Calculated properties

| Formula | System | Theory | Remark | net growth per cycle (GPC) of W at 200 °C [atoms/nm²] | net growth per cycle (GPC) of W at 300 °C [atoms/nm²] | net growth per cycle (GPC) of W at 400 °C [atoms/nm²] |
|---|---|---|---|---|---|---|
| W(C6H6)2 + O2 + CH3OH thermal ALD of W on an W(110) substrate, reactants dosed in the order listed | doses: 10 Pa for 2 s then 100 Pa for 10 s then 100 Pa for 10 s, with 5 s purges | a mean-field microkinetic model on optB88-vdW//rev-vdW-DF2 (worse than guessing on published processes) | this model missed its lab check; the model has no sink for the precursor's carbon, so any that stays limits growth; saturation is unsure, as dense layers rebuild the surface; no growth of W; that may be false, as this functional puts deposition too far uphill | 0.10 | 0.011 | 0.052 |